Calculated properties

monoclinic NaInAs (C2/m) / HSE06 / theoretical band gap Eg: 0.2 eV